Formula & Symmetry & Case & Theory & Remark & Result \\
\hline
Ru$_{2}$NiAl$_{3}$ & P-3m1 & under 5 GPa & GGA-PBEsol & without LO-TO splitting & highest Γ-point phonon frequency 377 cm-1 \\
hexagonal GeSb$_{4}$Te$_{7}$ & - & +1.5% uniaxial strain parallel to [11-20] & DFT-LDA & - & energy difference ΔE with respect to the unstrained lattice 1.328 meV per atom; stress along the uniaxial loading direction (positive for tension) 0.934 GPa \\
Ta$_{2}$Al & Fmmm & - & r²SCAN & - & λ 0.520; mean free path l$_{e}$ of conduction electrons at 300 K 6.199 nm \\
MgYLu$_{2}$O & P4/mmm & - & HSEsol & - & calculated energy band gap 0.00 eV \\
Li$_{2}$InGaS$_{3}$Se & P1 & - & PET-OMat-S+D3(BJ) (machine-learned potential) & - & ΔH$_{f}$ -1.04 eV atom⁻¹ \\
CsPbSe$_{3}$ & P-1 & - & PET-MAD-S 1.6+D3(BJ) (machine-learned potential) & - & bulk modulus B 15 GPa \\
LuHCl & R-3m & - & HSE06+D3(BJ) & - & atomic volume 16.5 Å3/atom \\
Au$_{3}$Cu$_{5}$ & Cmmm & +1.2% biaxial strain parallel to (001) & r²SCAN & - & longest Cu–X distance (X = first-shell neighbor) 2.809 Å; strain perpendicular to the (001) plane -1.706 % \\
SrCaPt3Zn & R3m & - & BEEF-vdW & - & ΔH$_{f}$ -0.84 eV atom⁻¹ \\
LiRh$_{6}$Si$_{4}$ & P-6m2 & - & r2SCAN+SOC & - & electronic DOS in a window of about ±0.4 eV centered on the Fermi energy 0.406 states/eV per atom \\
K4SeSO6 & P3m1, trigonal & (0001) in-plane biaxial strain of -3% & r2SCAN+D3(BJ) & - & energy difference ΔE with respect to the unstrained lattice 6.988 meV per atom; half-trace of the in-plane stress tensor (compression negative) -2.107 GPa \\
LaFBr$_{2}$ & P6$_{3}$/mmc & +0.75% uniaxial strain parallel to [11-20] & PBEsol+D3(BJ) & doubtful: it relaxed to a cell whose proportions differ from the given one's by over 8% & energy difference ΔE with respect to the unstrained lattice 0.353 meV per atom; stress along the uniaxial loading direction (positive for tension) 0.601 GPa \\
Ti$_{3}$SiN$_{2}$ & P6$_{3}$/mmc & - & r2SCAN+SOC & - & electronic DOS in a window of about ±0.4 eV centered on the Fermi energy 0.378 states/eV per atom \\
CsLi$_{2}$N & P1 & - & PBEsol+SOC & - & atomic volume 20.5 Å3/atom \\
BeCdSe$_{2}$ & Pmc2$_{1}$ & - & GGA-PBEsol & - & polycrystalline shear wave velocity 2.253 km/s; Debye temperature from elastic constants 268.4 K \\
BaPt$_{2}$BAs & I4mm & - & GGA-PBEsol & - & ΔH$_{f}$ -0.51 eV atom⁻¹ \\
Zn$_{3}$SSe$_{2}$ & I-4m2 & +0.8% biaxial strain parallel to (001) & Stillinger-Weber (force field) & - & atomic volume 22.1 Å3/atom \\
InGa$_{2}$P$_{2}$As & P1 & - & HSE & - & calculated energy band gap 1.66 eV \\
NS2O & P-1 & at 8 GPa & r2SCAN+D3(BJ) & without LO-TO splitting & highest Γ-point phonon frequency 1189 cm-1 \\
ordered MgSe$_{0.2}$Te$_{0.8}$ & I-4m2 & -2% biaxial strain parallel to (001) & GGA-PBEsol & without LO-TO splitting & highest Γ-point phonon frequency 300 cm-1 \\
GaAl$_{3}$PAs$_{3}$ & Pm & - & PET-OMAD-S (machine-learned potential) & - & G$_{H}$ 37.39 GPa; E$_{VRH}$ 95.16 GPa; Poisson's ratio ν$_{H}$ in the Hill approximation 0.273; empirical Vickers hardness estimate 5.646 GPa; longitudinal wave velocity of the polycrystalline aggregate 5.610 km/s; polycrystalline shear wave velocity 3.137 km/s \\
HfTiZr$_{6}$Pd$_{4}$ & I4mm & - & HSE & - & ΔH$_{f}$ -0.55 eV atom⁻¹ \\
Sn$_{3}$PbGe$_{4}$Si$_{4}$ & P1 & - & LAK & doubtful: it includes the strain energy of another functional's geometry & E$_{mix}$ (ref. SnGeSi and PbGeSi, both C2/m) 5.930 meV per atom \\
SbNS2Cl6 & Immm & - & HSE06+D3 & - & calculated energy band gap 2.96 eV \\
SrBiBS$_{4}$ & C2/m & +2.4% biaxial strain parallel to (100) & optB86b-vdW & - & calculated E$_{g}$ (direct) 1.935 eV \\
wolframite-type ScTaO$_{4}$ & P2/c & -0.75% biaxial strain parallel to (010) & SevenNet-0 (machine-learned potential) & - & energy difference ΔE with respect to the unstrained lattice 1.181 meV per atom; half-trace of the in-plane stress tensor (compression negative) -2.115 GPa \\
Ni$_{3}$C & R-3c & +2% uniaxial strain parallel to [11-20] & r2SCAN+rVV10 & - & electronic DOS in a window of about ±0.2 eV centered on the Fermi energy 0.614 states/eV per atom; energy difference ΔE with respect to the unstrained lattice 1.828 meV per atom; stress along the uniaxial loading direction (positive for tension) 3.245 GPa \\
Pt$_{5}$In & P-62m & - & r²SCAN & - & atomic volume 16.0 Å3/atom \\
Nb$_{2}$Fe & I4/mcm & - & r2SCAN+rVV10 & - & electronic DOS in a window of about ±0.2 eV centered on the Fermi energy 0.951 states/eV per atom \\
V2Ni & Fmmm & +2% biaxial strain in the (010) plane & r²SCAN & - & electronic DOS in a window of about ±0.2 eV centered on the Fermi energy 1.005 states/eV per atom; average v$_{F}$ 3.373 10⁵ m/s; energy difference ΔE with respect to the unstrained lattice 7.623 meV per atom; half-trace of the in-plane stress tensor (compression negative) 4.677 GPa \\
Na$_{2}$CoSnO$_{4}$ & P2/m & - & HSE & - & atomic volume 11.4 Å3/atom \\
PbCdSSe & P3m1 & - & GGA-PBEsol & - & ΔH$_{f}$ -0.53 eV atom⁻¹ \\